Computed values

gas-phase reaction [MnBr2]2 → 2 MnBr2 by a collision-limit estimate on PBE0-D3(BJ) (remark: not checked against measurements; a ground state's spin is unsure) -> common logarithm of an upper bound on the high-pressure-limit rate constant in s⁻¹ at 200 °C 2.4, common logarithm of an upper bound on the high-pressure-limit rate constant in s⁻¹ at 300 °C 5.2, common logarithm of an upper bound on the high-pressure-limit rate constant in s⁻¹ at 400 °C 7.1
gas-phase reaction AlMeCl2(OMe2) → AlMeCl2 + Me2O by a collision-limit estimate on CCSD(T)//PBE0-D3(BJ) (remark: not checked against measurements) -> common logarithm of an upper bound on the high-pressure-limit rate constant in s⁻¹ at 200 °C 5.0, common logarithm of an upper bound on the high-pressure-limit rate constant in s⁻¹ at 300 °C 7.2, common logarithm of an upper bound on the high-pressure-limit rate constant in s⁻¹ at 400 °C 8.8
the gas-phase reaction BH2F → BH2 + F by a collision-limit estimate on CCSD(T)//PBE0-D3(BJ) (remark: not checked against measurements) -> common logarithm of an upper bound on the high-pressure-limit rate constant in s⁻¹ at 200 °C -60.7, common logarithm of an upper bound on the high-pressure-limit rate constant in s⁻¹ at 300 °C -47.1, common logarithm of an upper bound on the high-pressure-limit rate constant in s⁻¹ at 400 °C -37.6
gas-phase reaction SrCp2 → SrCp + Cp by a collision-limit estimate on CCSD(T)//PBE0-D3(BJ) (remark: not checked against measurements) -> common logarithm of an upper bound on the high-pressure-limit rate constant in s⁻¹ at 200 °C -22.8, common logarithm of an upper bound on the high-pressure-limit rate constant in s⁻¹ at 300 °C -15.5, common logarithm of an upper bound on the high-pressure-limit rate constant in s⁻¹ at 400 °C -10.4
gas-phase reaction SnH3(NHtBu) → SnH3 + NHtBu by a collision-limit estimate on PBE0-D3(BJ) (remark: not checked against measurements) -> common logarithm of an upper bound on the high-pressure-limit rate constant in s⁻¹ at 200 °C -11.1, common logarithm of an upper bound on the high-pressure-limit rate constant in s⁻¹ at 300 °C -5.9, common logarithm of an upper bound on the high-pressure-limit rate constant in s⁻¹ at 400 °C -2.3
gas-phase reaction [Al(SH)3]2 → 2 Al(SH)3 by a collision-limit estimate on PBE0-D3(BJ) (remark: not checked against measurements) -> common logarithm of an upper bound on the high-pressure-limit rate constant in s⁻¹ at 200 °C 2.0, common logarithm of an upper bound on the high-pressure-limit rate constant in s⁻¹ at 300 °C 5.0, common logarithm of an upper bound on the high-pressure-limit rate constant in s⁻¹ at 400 °C 7.1
the gas-phase reaction InEt → In + Et by a collision-limit estimate on CCSD(T)//PBE0-D3(BJ) (remark: not checked against measurements; spin-orbit coupling is treated only roughly) -> common logarithm of an upper bound on the high-pressure-limit rate constant in s⁻¹ at 200 °C -4.6, common logarithm of an upper bound on the high-pressure-limit rate constant in s⁻¹ at 300 °C -1.0, common logarithm of an upper bound on the high-pressure-limit rate constant in s⁻¹ at 400 °C 1.6
the gas-phase reaction SnCl4(NMe3) → SnCl4 + NMe3 by a collision-limit estimate on ωB97M-V//PBE0-D3(BJ) (remark: not checked against measurements) -> common logarithm of an upper bound on the high-pressure-limit rate constant in s⁻¹ at 200 °C 10.3, common logarithm of an upper bound on the high-pressure-limit rate constant in s⁻¹ at 300 °C 11.7, common logarithm of an upper bound on the high-pressure-limit rate constant in s⁻¹ at 400 °C 12.7
gas-phase reaction Si(NMe2)3(NiPr2) → Si(NMe2)3 + NiPr2 by a collision-limit estimate on PBE0-D3(BJ) (remark: not checked against measurements) -> common logarithm of an upper bound on the high-pressure-limit rate constant in s⁻¹ at 200 °C -18.3, common logarithm of an upper bound on the high-pressure-limit rate constant in s⁻¹ at 300 °C -11.3, common logarithm of an upper bound on the high-pressure-limit rate constant in s⁻¹ at 400 °C -6.4
gas-phase reaction BMe2(NHMe) → BMe2 + NHMe by a collision-limit estimate on CCSD(T)//PBE0-D3(BJ) (remark: not checked against measurements) -> common logarithm of an upper bound on the high-pressure-limit rate constant in s⁻¹ at 200 °C -40.3, common logarithm of an upper bound on the high-pressure-limit rate constant in s⁻¹ at 300 °C -29.8, common logarithm of an upper bound on the high-pressure-limit rate constant in s⁻¹ at 400 °C -22.4
gas-phase reaction SnMe3F → SnMe3 + F by a collision-limit estimate on PBE0-D3(BJ) (remark: not checked against measurements) -> common logarithm of an upper bound on the high-pressure-limit rate constant in s⁻¹ at 200 °C -38.6, common logarithm of an upper bound on the high-pressure-limit rate constant in s⁻¹ at 300 °C -28.9, common logarithm of an upper bound on the high-pressure-limit rate constant in s⁻¹ at 400 °C -22.0
gas-phase reaction TaCl(NMe2)4 → Ta(NMe2)4 + Cl by a collision-limit estimate on ωB97M-V//PBE0-D3(BJ) (remark: not checked against measurements) -> common logarithm of an upper bound on the high-pressure-limit rate constant in s⁻¹ at 200 °C -28.8, common logarithm of an upper bound on the high-pressure-limit rate constant in s⁻¹ at 300 °C -20.8, common logarithm of an upper bound on the high-pressure-limit rate constant in s⁻¹ at 400 °C -15.3
the gas-phase reaction AgCl(PH3) → AgCl + PH3 by a collision-limit estimate on ωB97M-V//PBE0-D3(BJ) (remark: not checked against measurements) -> common logarithm of an upper bound on the high-pressure-limit rate constant in s⁻¹ at 200 °C 3.9, common logarithm of an upper bound on the high-pressure-limit rate constant in s⁻¹ at 300 °C 6.2, common logarithm of an upper bound on the high-pressure-limit rate constant in s⁻¹ at 400 °C 7.9
gas-phase reaction Al(nBu)Cl2 → AlCl2 + nBu by a collision-limit estimate on ωB97M(2)//PBE0-D3(BJ) (remark: not checked against measurements) -> common logarithm of an upper bound on the high-pressure-limit rate constant in s⁻¹ at 200 °C -17.4, common logarithm of an upper bound on the high-pressure-limit rate constant in s⁻¹ at 300 °C -10.8, common logarithm of an upper bound on the high-pressure-limit rate constant in s⁻¹ at 400 °C -6.3
gas-phase reaction Mo(CF3)F5 → MoF5 + CF3 by a collision-limit estimate on r2SCAN-D4//PBE0-D3(BJ) (remark: not checked against measurements) -> common logarithm of an upper bound on the high-pressure-limit rate constant in s⁻¹ at 200 °C 7.5, common logarithm of an upper bound on the high-pressure-limit rate constant in s⁻¹ at 300 °C 9.7, common logarithm of an upper bound on the high-pressure-limit rate constant in s⁻¹ at 400 °C 11.2
gas-phase reaction TaCl4(OH) → TaCl4 + OH by a collision-limit estimate on ωB97M(2)//PBE0-D3(BJ) (remark: not checked against measurements) -> common logarithm of an upper bound on the high-pressure-limit rate constant in s⁻¹ at 200 °C -28.8, common logarithm of an upper bound on the high-pressure-limit rate constant in s⁻¹ at 300 °C -20.7, common logarithm of an upper bound on the high-pressure-limit rate constant in s⁻¹ at 400 °C -15.0
gas-phase reaction ScCl3(OH2) → ScCl3 + H2O by a collision-limit estimate on ωB97M(2)//PBE0-D3(BJ) (remark: not checked against measurements) -> common logarithm of an upper bound on the high-pressure-limit rate constant in s⁻¹ at 200 °C 2.9, common logarithm of an upper bound on the high-pressure-limit rate constant in s⁻¹ at 300 °C 5.2, common logarithm of an upper bound on the high-pressure-limit rate constant in s⁻¹ at 400 °C 6.8
gas-phase reaction [Ba(OiPr)2]2 → 2 Ba(OiPr)2 by a collision-limit estimate on r2SCAN-D4//PBE0-D3(BJ) (remark: not checked against measurements) -> common logarithm of an upper bound on the high-pressure-limit rate constant in s⁻¹ at 200 °C -1.3, common logarithm of an upper bound on the high-pressure-limit rate constant in s⁻¹ at 300 °C 2.7, common logarithm of an upper bound on the high-pressure-limit rate constant in s⁻¹ at 400 °C 5.5
gas-phase reaction InMe2Cl → InMeCl + Me by a collision-limit estimate on ωB97M(2)//PBE0-D3(BJ) (remark: not checked against measurements) -> common logarithm of an upper bound on the high-pressure-limit rate constant in s⁻¹ at 200 °C -11.2, common logarithm of an upper bound on the high-pressure-limit rate constant in s⁻¹ at 300 °C -6.0, common logarithm of an upper bound on the high-pressure-limit rate constant in s⁻¹ at 400 °C -2.4
the gas-phase reaction Ti(NH2)3(NMe2) → Ti(NH2)3 + NMe2 by a collision-limit estimate on PBE0-D3(BJ) (remark: not checked against measurements) -> common logarithm of an upper bound on the high-pressure-limit rate constant in s⁻¹ at 200 °C -13.5, common logarithm of an upper bound on the high-pressure-limit rate constant in s⁻¹ at 300 °C -7.8, common logarithm of an upper bound on the high-pressure-limit rate constant in s⁻¹ at 400 °C -3.8
gas-phase reaction Si(hmds)(OMe)3 → Si(OMe)3 + hmds, hmds: bis(trimethylsilyl)amido by a collision-limit estimate on r2SCAN-D4//PBE0-D3(BJ) (remark: not checked against measurements) -> common logarithm of an upper bound on the high-pressure-limit rate constant in s⁻¹ at 200 °C -29.7, common logarithm of an upper bound on the high-pressure-limit rate constant in s⁻¹ at 300 °C -20.7, common logarithm of an upper bound on the high-pressure-limit rate constant in s⁻¹ at 400 °C -14.4
gas-phase reaction CrBr3 → CrBr2 + Br by a collision-limit estimate on ωB97M(2)//PBE0-D3(BJ) (remark: not checked against measurements) -> common logarithm of an upper bound on the high-pressure-limit rate constant in s⁻¹ at 200 °C -9.2, common logarithm of an upper bound on the high-pressure-limit rate constant in s⁻¹ at 300 °C -4.6, common logarithm of an upper bound on the high-pressure-limit rate constant in s⁻¹ at 400 °C -1.4
the gas-phase reaction Zr(NMe2)4(NH2Me) → Zr(NMe2)4 + MeNH2 by a collision-limit estimate on ωB97M-V//PBE0-D3(BJ) (remark: not checked against measurements) -> common logarithm of an upper bound on the high-pressure-limit rate constant in s⁻¹ at 200 °C 12.4
gas-phase reaction SiMe3(acac) → SiMe2(acac) + Me, acac: acetylacetonato by a collision-limit estimate on ωB97M-V//PBE0-D3(BJ) (remark: not checked against measurements) -> common logarithm of an upper bound on the high-pressure-limit rate constant in s⁻¹ at 200 °C -3.0, common logarithm of an upper bound on the high-pressure-limit rate constant in s⁻¹ at 300 °C 0.6, common logarithm of an upper bound on the high-pressure-limit rate constant in s⁻¹ at 400 °C 3.2